Computed values

clean (100) surface of HfN, recoil ejection of N from the surface, outward normal impulse on an outermost nitrogen atom bound to the surface via 5 hafnium neighbors, recoil energy 9.171 eV, one trajectory in a 0.82 nm² simulation cell at 0 K | r2SCAN molecular dynamics | outward z-displacement of N at time 4.86 fs: 0.54 angstrom | outward z-displacement of N at time 10.07 fs: 1.07 angstrom | outward z-displacement of N at time 14.99 fs: 1.52 angstrom | outward z-displacement of N at time 22.26 fs: 2.04 angstrom | outward z-displacement of N at time 32.68 fs: 2.57 angstrom | outward z-displacement of N at time 45.15 fs: 3.00 angstrom